Task: estimate the r2SCAN+rVV10//rev-vdW-DF2 result for the reaction Rh(C2H4)2* → Rh(C2H4)* + C2H4* on Rh(100) (remark: the same calculation in rev-vdW-DF2 missed its lab check).
Answer: transition-state energy relative to the adsorbed reactant 0.28 eV

Task: estimate the RPBE//rev-vdW-DF2 result for the reaction Ir(MeCp)(cod)* → Ir(cyclo[C(CH2)CHCHCHCH])(cod)* + H* on Ir(111) precovered with 5.6 CO per nm² (1.61 nm² cell, cod: 1,5-cyclooctadiene) (remark: the reactant is unbound in this method, so this means little).
Answer: transition-state energy relative to the adsorbed reactant 1.01 eV

Q: What does r2SCAN+rVV10//rev-vdW-DF2 give for the reaction Ru(CH2CHCHCH2)(PhEt)* → Ru(CH2CHCCH2)(PhEt)* + H* on Ru(10-15) precovered with 5.9 CO per nm² (1.69 nm² cell, PhEt: ethylbenzene) (remark: the same calculation in rev-vdW-DF2 missed its lab check on clean surfaces' barriers; an adsorbed state may be short-lived)?
A: The transition-state energy relative to the adsorbed reactant is 0.67 eV.

Task: estimate the RPBE//rev-vdW-DF2 result for the reaction Mo(PhMe)2* → Mo(cyclo[C(CH2)CHCHCHCHCH])(PhMe)* + H* on Mo(110) precovered with 9.1 CO per nm² (1.75 nm² cell) (remark: the reactant is unbound in this method, so this means little).
Answer: transition-state energy relative to the adsorbed reactant 0.36 eV

Task: estimate the r2SCAN+rVV10//rev-vdW-DF2 result for the Ni(CH2CHCH2)_ads → Ni_ads + CH2CHCH2_ads step on the Al-terminated NiAl(100) surface (remark: the same calculation in rev-vdW-DF2 missed its lab check).
Answer: transition-state energy relative to the adsorbed reactant 1.09 eV